r²SCAN gives the (011) face of Ho<sub>2</sub>AlSi<sub>2</sub> (space group Immm) (a half-occupied layer of Al termination above HoSi) a scalar surface stress ½ Tr f (positive if tensile) of 0.8 N/m. r²SCAN predicts that the (101) face of Mg<sub>3</sub>Ag<sub>4</sub> (space group I4/mmm) (Ag termination above Ag and Mg) has a scalar surface stress ½ Tr f (positive if tensile) of 1.2 N/m. r²SCAN gives the (110) surface of BaNi2Si2 (space group Cmcm) (ending in 2 Si over BaNi2) a scalar surface stress ½ Tr f (positive if tensile) of 1.0 N/m. r²SCAN gives the (100) surface of Ta2Ge (space group Pnma) (ending in half a plane of Ge over Ta) a scalar surface stress ½ Tr f (positive if tensile) of 4.4 N/m. r²SCAN gives the (10-10) face of CeZnIn (space group P6<sub>3</sub>/mmc) (a half-occupied layer of Ce termination above ZnIn) a scalar surface stress ½ Tr f (positive if tensile) of 0.3 N/m. r²SCAN+rVV10 predicts that the (10-10) face of LaI (space group P6<sub>3</sub>/mmc) (I termination above 2 La) has a scalar surface stress ½ Tr f (positive if tensile) of 0.2 N/m. r²SCAN+rVV10 predicts that the (010) face of C<sub>10</sub>H<sub>12</sub>CuN<sub>4</sub>O<sub>4</sub> (space group P2<sub>1</sub>/c) (H termination above C, H, C, H, C and N) has a scalar surface stress ½ Tr f (positive if tensile) of 0.0 N/m. r²SCAN+rVV10 gives the (116) face of In<sub>2</sub>AlSb<sub>3</sub> (space group I-4m2) (In<sub>2</sub>AlSb<sub>3</sub> termination above In<sub>2</sub>AlSb<sub>3</sub>) a scalar surface stress ½ Tr f (positive if tensile) of 0.5 N/m. r²SCAN+rVV10 predicts that the (110) face of Ge<sub>2</sub>TeSe (space group Pmc2<sub>1</sub>) (Ge<sub>2</sub>TeSe termination above Ge<sub>2</sub>TeSe) has a scalar surface stress ½ Tr f (positive if tensile) of -0.1 N/m. r²SCAN predicts that the (011) face of NbV<sub>2</sub>B<sub>4</sub> (space group Immm) (B termination above B and V) has a scalar surface stress ½ Tr f (positive if tensile) of 1.1 N/m. r²SCAN gives the (001) surface of Ba3Si4P6 (space group P21/m) (ending in 2 P over Ba) a scalar surface stress ½ Tr f (positive if tensile) of 1.1 N/m. r²SCAN gives the (001) face of VMo<sub>2</sub>O<sub>6</sub> (space group P4<sub>2</sub>/mnm) (a half-occupied layer of VO<sub>2</sub> termination above Mo) a scalar surface stress ½ Tr f (positive if tensile) of -0.3 N/m. r²SCAN gives the (103) face of Y<sub>3</sub>ZnAl<sub>2</sub> (space group P4/mmm) (Y<sub>3</sub>ZnAl<sub>2</sub> termination above Y<sub>3</sub>ZnAl<sub>2</sub>) a scalar surface stress ½ Tr f (positive if tensile) of 1.1 N/m. r²SCAN gives the (101) face of La<sub>6</sub>Sn<sub>3</sub>O<sub>2</sub> (space group I4/mmm) (La termination above O) a scalar surface stress ½ Tr f (positive if tensile) of 1.2 N/m. r²SCAN gives the (103) face of Ba<sub>2</sub>Mn<sub>3</sub>Sb<sub>2</sub>O<sub>2</sub> (space group I4/mmm) (a half-occupied layer of MnO termination above BaMn) a scalar surface stress ½ Tr f (positive if tensile) of 0.4 N/m. r²SCAN+U+rVV10 predicts that the (10-10) surface of CsMnI3 (space group P63/mmc) (ending in CsI over 2 I) has a scalar surface stress ½ Tr f (positive if tensile) of 0.0 N/m.